Simulation summary

compound; space group; system; theory; remark; result
(112̄0) gamma-MnS surface; -; terminated by MnS over MnS, from the bulk band edges; r²SCAN; -; ionization energy 6.14 eV
Ag₂Ti₄O₉; No. 12; Sr on the Ag site, 4i site at (0.06, 0, 0.16); r2SCAN with HSE06 band edges; further charges may be stable; emission bandwidth at 300 K for hole capture by a center of charge 0 0.56 eV
alpha-ZnP₂O₆; -; interstitial H atom, under the most favorable growth conditions for the defect; r2SCAN with HSE06 band edges; -; "defect formation energy of the +1 charge state for EF at the valence band edge -2.35 eV; defect formation energy of the -1 charge state for EF at the valence band edge 7.10 eV"
(0001) Co₁₂P₇ surface; No. 174; terminated by Co₆P₄ over Co₆P₃; r²SCAN; -; workfunction 4.84 eV
BaMg5Ag2; Immm; (100) surface, ending in BaMg5Ag2 over BaMg5Ag2; r²SCAN; -; isotropic surface stress f (tensile positive) 0.4 N/m
CrNbO4; C2/m; (001) surface, ending in 2 O over Cr; r2SCAN+U; -; "energy of occupied surface states above the valence band maximum 0.48 eV; isotropic surface stress f (tensile positive) 3.6 N/m"
KZn₂(BO₃)Cl₂; No. 155; F on the O site; r2SCAN with HSE06 band edges; -; "zero-phonon transition energy for hole capture by the q = -1 defect 3.57 eV; Franck-Condon shift dFC for capture of a hole by a center of charge -1 1.20 eV; mean energy of the phonons coupled to hole capture by a centre of charge -1 55 meV; HR factor S, lower limit (h⁺ capture, charge state -1) 21.7; classical hole capture barrier (q = -1) 1.18 eV; peak emission energy Eem for hole capture at charge -1 (if radiative) 2.38 eV"
W₂MoSe₂S₄; No. 187; S-on-Se antisite, under the most favorable growth conditions for the defect; r2SCAN+rVV10 with HSE06 band edges; Its formation energy is below zero at every Fermi level, so either the crystal takes up this defect in bulk, or a competing phase that would limit it isn't listed; defect formation energy of the 0 charge state for EF at the valence band edge -0.11 eV
(102) LaZnPO surface; No. 129; terminated by ZnO over P; r²SCAN; -; "perpendicular relaxation of the outermost zinc atoms away from the slab's central plane -0.31 angstrom; perpendicular relaxation of the outermost oxygen atoms away from the slab's central plane -0.02 angstrom"
Ba3WO6; R-3; (01-12) surface, ending in Ba over BaO2, from the bulk band edges; r²SCAN; -; conduction band minimum below the vacuum level 0.55 eV
Cd2TeSe; P3m1; (10-12) surface, ending in half a plane of Se over Cd, from the bulk band edges; HSE; -; ionization energy 6.46 eV
(001) CoNiSi₄ surface; No. 123; terminated by a half layer of Ni over 2 Si; r²SCAN; -; workfunction 4.58 eV
(010) CuV₆O₁₅ surface; No. 2; terminated by Cu over 2 O, Cu, 2 O, 3 O, O, 2 V, 2 O and V; r²SCAN; -; workfunction 6.62 eV
zincblende ZnS; No. 216; interstitial H atom complexed with a vacant Zn site; HSE; -; "binding energy (> 0 is attractive) for EF = Ev + Eg/2 2.28 eV; binding energy (> 0 is attractive) for n-type limit, EF = Ec -0.06 eV; binding energy (> 0 is attractive) for neutral defects 3.53 eV"
Zn₈Se₇S; No. 216; Se-on-Zn antisite, 16e Wyckoff site, (x, y, z) = (0.62, 0.62, 0.62); r2SCAN with HSE06 band edges; further charges may be stable; "(+1/+2) level relative to the valence band maximum 0.08 eV; (+1/+2) level's depth below the conduction band minimum 2.39 eV; (0/+1) level relative to the valence band maximum 0.47 eV; (0/+1) level's depth below the conduction band minimum 2.00 eV; (-2/0) level relative to the valence band maximum 1.84 eV; (-2/0) level's depth below the conduction band minimum 0.63 eV"
(110) Ca₅Mg₄Rh₄ surface; No. 87; terminated by Ca over Ca and Rh and, on the other side, terminated by Ca over Rh; r²SCAN; -; "averaged surface energy E_surf 0.86 J m⁻²; azimuthally averaged mean surface stress (tensile > 0) 0.9 N/m"
(110) Ba₄Bi₃ surface; No. 220; terminated by a half layer of Ba over Bi; r2SCAN+rVV10; -; γ_surf 0.56 J m⁻²
(110) Ti₆Pt₇Al₁₆ surface; No. 225; terminated by Ti₂Al₂ over 2 Al; r²SCAN; -; workfunction 4.43 eV
(112̄1) ErPtSn surface; No. 189; terminated by PtSn over Er and, on the other side, terminated by 2 Pt over 2 Er; r²SCAN; -; "averaged surface energy E_surf 1.14 J m⁻²; azimuthally averaged mean surface stress (tensile > 0) 1.7 N/m"
Ba2MnTaO6; I4/mmm; (101) surface, ending in half a plane of Mn over BaO2; r2SCAN+U; -; "unoccupied surface-state depth (Ec − Ess) 0.27 eV; isotropic surface stress f (tensile positive) -1.5 N/m"
K3GaTe3; P21/c; (011) surface, ending in Te over K and Ga; r2SCAN+rVV10; -; isotropic surface stress f (tensile positive) 0.3 N/m
4H-SiC; -; interstitial N atom complexed with a C-on-Si antisite; HSE; "the host may rearrange around C_Si–N_i(+3); C_Si–N_i can rearrange into a lower defect; N_i can rearrange into a lower defect"; binding energy (> 0 is attractive) for C_Si (q = 0) + Nᵢ (q = +2) + h⁺ -> (C_Si–Nᵢ) (q = +3) 3.60 eV
SrCuF₄; No. 140; -; r²SCAN; -; E_f -3.06 eV per atom
Y₂BiGaS₆; No. 11; -; r2SCAN+rVV10; -; "distance to the convex hull 44 meV per atom; cohesive energy (E_coh) 4.77 eV per atom; ρ_calc 4.27 g cm⁻³; SOC-corrected formation energy -1.463 eV per atom"
beta-AgVO₃; No. 8; Ag interstitial; HSE; further charges may be stable; "(0/+1) level relative to the valence band maximum 2.22 eV; (0/+1) level's depth below the conduction band minimum 0.63 eV"
(100) BiZn₂VO₆ surface; No. 2; terminated by O over O and O; r²SCAN; -; isotropic surface stress f (tensile positive) 0.2 N/m
ScNb₀.₆₅Ta₀.₃₅O₄; No. 13; random mixed crystal; r²SCAN; -; volume per atom 11.6 Å³/atom
In₃AlSb₄; No. 215; vacant Sb site, under the most favorable growth conditions for the defect; r2SCAN+rVV10 with HSE06 band edges; further charges may be stable; "defect formation energy of the +3 charge state for EF at the valence band edge 2.56 eV; defect formation energy of the +2 charge state for EF at the valence band edge 2.61 eV; defect formation energy of the +1 charge state for EF at the valence band edge 2.14 eV; defect formation energy of the 0 charge state for EF at the valence band edge 2.57 eV; defect formation energy of the -1 charge state for EF at the valence band edge 2.90 eV; defect formation energy of the -2 charge state for EF at the valence band edge 3.87 eV"
(110) Y₂MgCu₂ surface; No. 127; terminated by a half layer of Mg over Y; r²SCAN; -; workfunction 3.46 eV
AgBiP₂S₆; No. 2; F on the S site, 2i site at (0.18, 0.82, 0.08), under the growth conditions most favorable for the defect; r2SCAN+rVV10 with HSE06 band edges; -; midgap formation energy 0.56 eV
(112̄) PdTe₂O₅ surface; No. 15; terminated by O over O and O, from the bulk band edges; HSE; -; conduction band minimum below the vacuum level 2.72 eV
Sr₃ScP₃; No. 14; Sr-on-Sc antisite, under the most favorable growth conditions for the defect; r2SCAN+rVV10 with HSE06 band edges; further charges may be stable; midgap formation energy 1.71 eV